Computed values

When an O atom (bonded to 3 In; 3.54 Å from the defect) at interstitial H (charge +1; as a hydroxyl; nearest metals In at 2.6 Å, In at 2.6 Å, In at 2.9 Å, In at 3.4 Å and In at 3.5 Å) in amorphous ternary oxide containing indium and zinc in a mole ratio of 2 to 1 is calculated with DFT (r2SCAN) (remark: such values missed their lab check; a learned potential made the glass), the nuclear quadrupole coupling constant C_Q of ¹⁷O is -2.91 MHz and the asymmetry η_Q of the quadrupole coupling tensor is 0.88.